[PET-OMAD-S (machine-learned potential)] MgCu2Zn4 (space group I4/mmm): volume = 14.0 Å³/atom
[LDA] AlGa2Zr6 (space group P-62m, #189): volume = 19.7 Å³/atom
[PBEsol] Al2S3 (space group Imm2, #44): volume = 21.3 Å³/atom
[PET-OMat-S (machine-learned potential)] Y2AlN3 (space group Immm): volume = 12.9 Å³/atom
[rev-vdW-DF2] AlTe (space group R-3m, #166), ε_biax = +0.75% in the (0001) plane: volume = 31.8 Å³/atom
[HSE12] GeO4Ti (space group Cc, #9), ε_biax = -1% in the (100) plane: volume = 21.1 Å³/atom
[LDA] CuGa5Sc3 (space group P-62m, #189): volume = 16.2 Å³/atom
[r2SCAN-L] AgAl2Sc3 (space group P4/mmm, #123): volume = 19.4 Å³/atom